crystal & space group & method & remark & maximum local magnetic moment [μB] & volume magnetization μ$_{0M}$ [T] & magnitude of the spin polarisation P at the Fermi energy [%] & magnetic energy difference ΔE = E$_{other}$ − E$_{FM}$ (lowest-energy other order) [meV per magnetic atom] \\
\hline
Mn4Fe2Ga3 & C2/m & r²SCAN & the magnetic order is undecided & 3.71 & 0.57 & 8 & -59 \\